Computed values

[r2SCAN meta-GGA] LiB2PO6 (C2/c): density of states effective mass for electrons = 0.60 m0, electron effective density of states (Nc) at 300 K = 1.2e+19 cm^-3, splitting between the lowest and second-lowest conduction bands = 0.94 eV, valence-band hole effective mass = 1.9 m0, valence-band density-of-states effective mass = 2.0 m0, effective density of states in the valence band at 300 K = 6.9e+19 cm^-3
[r2SCAN+U] CaMn2O4 (I41/a): density of states effective mass for electrons = 4.0 m0, electron effective density of states (Nc) at 300 K = 2e+20 cm^-3, separation between the lowest conduction band and the next one of the same spin = 0.00 eV, E_CBM(opposite spin) − E_CBM = 0.78 eV, valence-band hole effective mass = 2.5 m0, valence-band density-of-states effective mass = 2.3 m0